DFT results

Q: What does PBEsol on HSE06 geometries give for Lu incorporated on the Hf sublattice in ferroelectric orthorhombic HfO2 (charge 0, spin 1/2, about C1 symmetry, nucleus: Hf with 7 O at 2.03 to 2.21 Å, 2.18 Å from the atom with the most spin) (remark: a lower, rearranged state exists; the defect's images may have set the spin's place; the electron may be partly the host's own)?
A: The spin density integrated over the atom's Voronoi cell is -0.011 electrons.